Simulation summary

DFT (PBEsol) predicts that WTiSiGe3 (space group C2) has a density of states within about 0.2 eV of the Fermi level of 0.448 states/eV per atom, a shear modulus (Hill average) of 96.56 GPa, a Young's modulus (Hill average) of 241.3 GPa, a Poisson's ratio (Hill average) of 0.250, a longitudinal speed of sound in a polycrystal of 5.691 km/s and a transverse speed of sound in a polycrystal of 3.287 km/s.
DFT (PBEsol) predicts that the (101) surface plane of AgPd4Ca5 (space group P4/mmm) (slab thickness = 13.7 Å) has a density of states within about 0.2 eV of the Fermi level of 0.491 states/eV per atom.
DFT (PBEsol) gives the (10-10) surface of CaAg4ZnGa2 (space group R-3m) (6.4 Å film) (remark: doubtful) a density of states within about 0.2 eV of the Fermi level of 0.386 states/eV per atom.
r2SCAN+rVV10 gives the (100) surface plane of NiYGe2 (space group Cmcm) (slab thickness = 10.1 Å) a density of states within about 0.2 eV of the Fermi level of 0.529 states/eV per atom.
HSEsol gives a (11-20) slab of GaAuZr (~9 Å thick, outermost Au replaced by Cu) a density of states within about 0.2 eV of the Fermi level of 0.560 states/eV per atom.
DFT (r2SCAN) predicts that the (110) surface plane of Ga3Co4Ge (space group P4/mmm) (slab thickness = 10.0 Å) (remark: doubtful) has a density of states within about 0.2 eV of the Fermi level of 0.389 states/eV per atom, a spin polarisation near the Fermi level of -26.46 % and a largest spin moment on one atom of 1.183 μB.
hybrid DFT (HSE06) predicts that the (10-10) surface plane of Ga2PtMg6 (space group P-62m) (slab thickness = 20.1 Å) has a density of states within about 0.2 eV of the Fermi level of 0.354 states/eV per atom.
DFT (PBEsol) predicts that the (11-20) surface of MoCoNi (space group P3m1) (3.9 Å film) has a density of states within about 0.2 eV of the Fermi level of 1.438 states/eV per atom, a spin polarisation near the Fermi level of -29.99 % and a largest spin moment on one atom of 1.476 μB.
BEEF-vdW predicts that a freestanding sheet of UNI (space group P4/nmm) (1L nanosheet) (remark: doubtful) has a density of states within about 0.2 eV of the Fermi level of 1.316 states/eV per atom and a spin polarisation near the Fermi level of 100 %.
DFT (r2SCAN) gives Mo2TaB2 (space group P4/mbm) a density of states within about 0.2 eV of the Fermi level of 0.438 states/eV per atom.
MS1 predicts that the (100) surface plane of Pt3YP (space group I4mm) (slab thickness = 5.9 Å) has a density of states within about 0.2 eV of the Fermi level of 0.556 states/eV per atom.
mTASK gives In2ZnMg3 (space group P4/mmm) a density of states within about 0.2 eV of the Fermi level of 0.295 states/eV per atom.
vdW-DF3-opt2 gives PtNi3Cu2Al4 (space group P3m1) a density of states within about 0.2 eV of the Fermi level of 0.506 states/eV per atom.
DFT (PBEsol) gives the (100) surface plane of Pt2Co (space group I4/mmm) (slab thickness = 6.7 Å) a density of states within about 0.2 eV of the Fermi level of 1.140 states/eV per atom, a spin polarisation near the Fermi level of -43.76 % and a largest spin moment on one atom of 2.096 μB.
r2SCAN+rVV10 gives ZrNi2Si2 (space group I4/mmm) a density of states within about 0.2 eV of the Fermi level of 0.549 states/eV per atom.
DFT (PBEsol) gives the (100) surface of MoIr4Cu3Al4 (space group C2) (4.1 Å film) a density of states within about 0.2 eV of the Fermi level of 0.823 states/eV per atom.